First-principles data

According to HSE06 + one-dimensional multiphonon theory, substitutional Co (CoSi) in diamond cubic elemental silicon (μ_tot(q = 0) = 1 μB, μ_tot(q = -1) = 2 μB) (remark: may be a broken-symmetry spin state; from an extrapolated curve; other routes probably dominate; such values missed their lab check badly, and real capture can be far faster) has a direct multiphonon hole capture cross-section at 150 K, charge state -1 of 1.2e-20 cm², a direct multiphonon hole capture cross-section at 450 K, charge state -1 of 2.7e-17 cm², a nonradiative hole capture coefficient at 300 K, direct multiphonon emission, for a centre initially in charge state -1 of 2.5e-11 cm³/s and an Ea of the hole-capture cross-section σp(T) around 300 K (initial charge state q = -1) of 0.19 eV.
At the HSE06 + one-dimensional multiphonon theory level, Rh replacing Si (RhSi) in zinc-blende SiGe (atomically ordered alloy, net magnetization 0 μB/cell (q = +1), 1 μB/cell (q = 0)) (remark: the same atoms are lower as another defect; from an extrapolated curve; other routes probably dominate; such values missed their lab check badly, and real capture can be far faster) shows a direct multiphonon hole capture cross-section at 150 K, charge state 0 of 1.9e-19 cm², a direct multiphonon hole capture cross-section at 450 K, charge state 0 of 1.5e-16 cm², a nonradiative hole capture coefficient at 300 K, direct multiphonon emission, for a centre initially in charge state 0 of 3.3e-10 cm³/s and an Ea of the hole-capture cross-section σp(T) around 300 K (initial charge state q = 0) of 0.15 eV.